Computed values

Compound & Symmetry & Case & expt. & Theory & Resistivity ρ at 300 K [μΩ cm] \\
\hline
Hf4CN3 & I4/mmm & - & - & PBEsol & 12 \\
CGaNb$_2$ & R$\bar{3}$m, #166 & - & - & PBEsol & 25 \\
ordered Ta$_{1.5}$Nb$_{0.5}$N & P3m1, #156 & - & - & r²SCAN & 19 \\
GaPd$_6$Y & P4/mmm, #123 & - & - & r²SCAN & 29 \\
NTi$_3$ & Cmmm, #65 & keeping the Ti$_3$O lattice & - & r²SCAN & 27 \\
ordered Ta$_{0.5}$Nb$_{0.5}$Co$_3$ & Fm$\bar{3}$m, #225 & +2% equibiaxial strain in (110) & - & r²SCAN & 11 \\
Ag$_3$Al & Pmm2, #25 & - & Ag3Al (P4332): resistivity 36.4 μΩ cm (298 K) & r²SCAN & 7 \\
AlGeInTe$_3$ & P3m1, #156 & - & - & r²SCAN & 104 \\
AlHfSi & P$\bar{6}$2m, #189 & - & - & PBEsol & 54 \\
Al$_2$PtRu & Pmmm, #47 & - & - & PBEsol & 7 \\
EuGe2-type BaSi$_2$ & - & - & - & PBEsol & 27 \\
BaPt2In & R-3m & - & - & PBEsol & 17 \\
SrPtZn2 & R3m & - & - & r²SCAN & 21 \\
LaNi$_4$Zn$_2$ & I4/mmm, #139 & - & - & PBEsol & 26 \\
C$_2$VW & Amm2, #38 & - & - & r²SCAN & 70 \\
GaLuNi$_4$ & F$\bar{4}$3m, #216 & - & - & r²SCAN & 34 \\